Calculated properties

| compound | space group | system | functional | result |
|---|---|---|---|---|
| Pt2CuGa | P4/mmm | - | r2SCAN | volume 14 Å³ per atom |
| AgRbCl2 | P4/nmm | - | HSE06 | energy of formation -1.3 eV per atom |
| GaZn2LiS4 | I-42m | - | r2SCAN | lattice constant a 5.455 Å; lattice constant c 10.58 Å; density 3.541 g/cm³; mean distance to the nearest neighbour 2.311 Å |
| LiNaSe2 | P-6m2 | - | LDA | energy of formation -0.8 eV per atom |
| MgZnNa2F6 | Fm-3m | - | PBEsol | theoretical smallest direct gap 4.737 eV |
| CdZnBeS2Se | P2_1 | - | SCAN0 | theoretical band gap 4.2 eV |
| Pb2Sn2SSe2Te | Pmm2 | - | PET-OMat-S (machine-learned potential) | energy of formation -0.4 eV per atom |
| Ga2TaTi3N2 | P3m1 | - | rev-vdW-DF2 | density of states within about 0.2 eV of the Fermi level 0.466 states/eV per atom |
| Zn2HgS3 | P6_3mc | - | PET-OMat-S+D3(BJ) (machine-learned potential) | volume 21 Å³ per atom |
| PtHfSSe3 | Pm | - | optB88-vdW | shear modulus (Hill average) 21.23 GPa; Young's modulus (Hill average) 53.67 GPa; Poisson's ratio (Hill average) 0.264 |
| alpha-SrSiO3 | C2/c | +2.4% biaxial strain in the (001) plane | GW (G0W0 from PBEsol) | theoretical smallest direct gap 7.019 eV |
| Cr2NbC2N | Amm2 | - | PBEsol | lowest optical phonon at the zone centre (negative if imaginary) 282.1 cm⁻¹ |